formula	system	functional	remark	result
V_O–N complex near the a-ZrO2/a-Al2O3 interface	in the amorphous Al2O3, 0.1 Å away from interface 1	HISS	one site in one model; the passivant doesn't stay bonded at the defect; a nearby site is lower; a lower state of another sort isn't counted; includes a wider rearrangement of the stack; an unsure charge correction; its depth differs with its charge; the same calculation in HSE06 missed its lab check	thermodynamic transition level ε(+5/+4) relative to the valence band maximum of amorphous ZrO2 1.24 eV
V_O defect in the interface region of a-ZrO2 on a-SiO2	layer: amorphous ZrO2, distance from interface 2: 3.0 Å, bonded atoms: 4 Zr	HSE06 hybrid DFT	one site in one model; the glass itself may hold the carrier; a lower structure may be missing; this method missed its lab check	thermodynamic transition level ε(+2/0) relative to the valence band maximum of amorphous ZrO2 4.82 eV; energy from the +2/0 transition level up to the amorphous ZrO2 CBM 0.24 eV; thermodynamic transition level ε(+2/0) relative to the valence band maximum of amorphous SiO2 5.33 eV; energy from the +2/0 transition level up to the amorphous SiO2 CBM 2.14 eV